PBEsol+D3(BJ) run on monoclinic As1 P1 (space group P2/m, monoclinic), atomically thin sheet, 1-layer slab finished: conduction band minimum below the vacuum level = 4.08 eV